First-principles data

We ran HSE on a (101) film of Pd2AgCu3 (about 8 Å thick ({310} on the underlying cubic axes), with Ni for the outermost Cu) and found that its density of states within about 0.2 eV of the Fermi level is 0.206 states/eV per atom, its spin polarisation near the Fermi level is -1.13 % and its largest spin moment on one atom is 1.019 μB.